{"formula": "hexagonal Ru(40-43) surface", "sg": "P63/mmc", "case": "vicinal surface without reconstruction, (10-11) terraces ending in two closely spaced planes, edge termination ranked second in stability by PBEsol, whose most undercoordinated atom is 6-coordinate Ru", "xc": "LDA on rescaled PBEsol geometries", "remark": "not checked against measurements", "workfunction [eV]": 5.1, "experimental value": "Ru (hexagonal close packed, P63/mmc): work function = 4.71 eV"}
{"formula": "Cu(100) with 1/4 ML of substitutional Mn in the topmost layer", "xc": "r²SCAN+rVV10", "remark": "the added element's arrangement is assumed", "workfunction [eV]": 4.4}
{"formula": "orthorhombic Ni2Si(011) surface", "sg": "Pnma", "case": "outer planes as cut: Ni2/Ni2/Ni2/Si2 at depths of 0.0/0.3/1.2/1.4 Å, axes: 5.0 × 3.7 × 7.0 Å", "xc": "r²SCAN+rVV10//rev-vdW-DF2", "remark": "not checked against measurements", "workfunction [eV]": 4.9, "experimental value": "Ni2Si (Pnma): work function = 4.94 eV"}
{"formula": "pseudomorphic Nb overlayer on Ta(110) at 1 ML coverage", "xc": "PBEsol", "remark": "the added element's arrangement is assumed", "workfunction [eV]": 4.6}
{"formula": "MoSi2", "case": "(2 1 -1) free surface, C11b structure, unreconstructed, vicinal to (110), third lowest-energy edge termination in PBEsol at midway chemical potentials, whose least coordinated atom is Mo with 5 neighbours, with 1 fewer Si atom per period than the crystal and its terraces would have", "xc": "LDA on rescaled PBEsol geometries", "remark": "not checked against measurements", "workfunction [eV]": 4.0}
{"formula": "cubic Al3Sc(100) surface", "sg": "Pm-3m", "case": "outer planes as cut: Al2/AlSc/Al2/AlSc at depths of 0.0/2.0/4.1/6.1 Å", "xc": "optB88-vdW//rev-vdW-DF2", "remark": "not checked against measurements", "workfunction [eV]": 4.5}
{"formula": "ZrSi2", "sg": "Cmcm", "case": "(010) surface, outer planes as cut: Si/Si/Zr/Si2 at depths of 0.0/1.6/2.3/4.5 Å, axes: 3.7 × 14.8 × 3.7 Å", "xc": "rev-vdW-DF2", "remark": "not checked against measurements", "workfunction [eV]": 5.3, "experimental value": "ZrSi2 (Cmcm): work function = 4.1 eV"}
{"formula": "NiSi2", "sg": "Fm-3m", "case": "(210) surface, outer planes as cut: Si2/Ni/Si2/Ni at depths of 0.0/0.6/1.2/1.8 Å", "xc": "rev-vdW-DF2", "remark": "not checked against measurements", "workfunction [eV]": 4.9, "experimental value": "NiSi2 (Fm-3m): work function = 5.03 eV"}